First-principles data

Formula & Symmetry & System & Theory & Result & lab value \\
\hline
Li2BaGeS4 & I-42m & - & vdW-DF-cx & density ρ 3.32 g/cm^3; formation energy with respect to competing phases -24 meV per atom & density = 3.303 g/cm³ (tetragonal, X-ray density) \\
lead dithiocyanate & P-4m2 & - & HSE06, on the structure from r2SCAN & ε∞ (HSE06) 4.46 & - \\
CaPdIn2 & Cmcm & - & DFT-r2SCAN & width of the photon-energy range with indefinite permittivity 0.00 eV; CIELAB chroma 1; L* value 77; color coordinate a* 0.00; CIE b* -1; lowest plasma energy ħω_p over all polarisations 4.16 eV & - \\
Th2N2Se & P-3m1 & temperature: 300 & Boltzmann equation in PET-MAD, on a structure that the potential relaxed and DFT didn't & average lattice thermal conductivity at 300 K from the Boltzmann transport equation with a machine-learned potential 10.23 W m⁻¹ K⁻¹; maximum directional lattice thermal conductivity κ_lat at T = 300 K (BTE with MLIP force constants) 12.30 W m⁻¹ K⁻¹; smallest eigenvalue of κ_lat (ML potential, phonon BTE, T = 300 K) 6.10 W m⁻¹ K⁻¹; lattice thermal conductivity anisotropy ratio κ_max/κ_min at 300 K (BTE, machine-learned potential) 2.02; average lattice thermal conductivity without isotope scattering at 300 K from the Boltzmann transport equation with a machine-learned interatomic potential 10.44 W m⁻¹ K⁻¹; average phonon linewidth-to-frequency ratio at 300 K from the Boltzmann transport equation with a machine-learned interatomic potential 0.9 % & - \\
Cs2ZnSnSe4 & I-42m & - & DFT-r2SCAN & bulk modulus 22 GPa & - \\
platinum cobaltate delafossite & - & - & r2SCAN+rVV10, from the optical spectrum & intraband plasma frequency 4.88 eV & - \\
ordered MnSe0.5S0.5 & P63/mmc & - & DFT-r2SCAN & CBM effective mass 0.82 m0 & - \\
Li2ThIn & Fm-3m & - & DFT-r2SCAN & density ρ 7.06 g/cm^3; formation energy with respect to competing phases 90 meV per atom; cohesive energy 3.05 eV atom⁻¹; density of states at the Fermi energy 0.39 per eV per atom & - \\
Hf3Cl10 & P-1 & - & DFT-PBEsol & density ρ 3.51 g/cm^3 & - \\
LiGeON & Pca21 & - & r2SCAN+rVV10 & upper NQR transition frequency ν_+ of ¹⁴N 2.166 MHz & - \\
YRu2P2 & I4/mmm & - & DFT-PBEsol & magnetic moment 0.00 μ_B/atom & - \\
NaLiIn5 & P4/mmm & - & DFT-r2SCAN & bulk modulus 35 GPa & - \\